Simulation summary

| formula | symmetry | system | theory | average displacement of first-nearest-neighbor atoms away from the defect site [Å] | largest host-atom relaxation distance [Å] |
|---|---|---|---|---|---|
| Ta2NbVO10 | Amm2 | neutral O vacancy (site 2 of 6), 28-atom cell | hybrid DFT (HSE06) | 0.175 | 0.852 |
| LiNa3Cs2As2 | Pm | v_Li (q = 0), 32-atom cell | DFT (r2SCAN) | -0.079 | 0.586 |
| Ga8Pt6Si | R-3 | v_Pt (q = 0), 30-atom cell | DFT (r2SCAN) | -0.053 | 0.227 |
| SnCl2 | C2/m | v_Sn (q = 0) (5-fold site), 27-atom cell | r²SCAN+rVV10 | 0.046 | 0.861 |
| Al7In6 | R-3m | v_Al (q = 0) (12-fold site), 26-atom cell | DFT (r2SCAN) | -0.051 | 0.387 |
| PbCd5Se6 | R3 | neutral Se vacancy (site 3 of 4), 24-atom cell | hybrid DFT (HSE06) | -0.315 | 1.099 |
| Cd5B3O9Cl | Cm | v_O (q = 0) (site 2 of 5), 36-atom cell | hybrid DFT (HSE06) | -0.126 | 0.907 |
| InZnAuBa | R3m | v_In (q = 0), 32-atom cell | DFT (r2SCAN) | -0.052 | 0.229 |